Computed values

According to PET-OMat-S (machine-learned potential), Co$_{2}$Al$_{3}$ [I4/mmm] has an energy of formation of -0.49 eV/atom.
According to rev-vdW-DF2, Sb3TeS2 [P-3m1] has an energy of formation of -0.22 eV/atom.
At the DFT-HSE06 level, ordered In$_{2}$Se$_{0.5}$S$_{0.5}$ [R-3m] (remark: doubtful: it includes the strain energy of another functional's geometry) shows an energy of formation of -0.30 eV/atom.
According to DFT-PBEsol, NaLiInSbS$_{4}$ [P2/m] has an energy of formation of -0.81 eV/atom.
According to rev-vdW-DF2, MnPdPtO$_{6}$ [P-31m] (remark: not the ground state) has an energy of formation of -0.94 eV/atom.
According to optB86b-vdW, SnReS4 [P3m1] has an energy of formation of -0.39 eV/atom.
According to r2SCAN+D3(BJ), TiMo$_{3}$Se$_{6}$Te$_{2}$ [Cm] has an energy of formation of -0.69 eV/atom.
According to DFT-r2SCAN, NiIrCu$_{6}$ [P4/mmm] has an energy of formation of 0.08 eV/atom.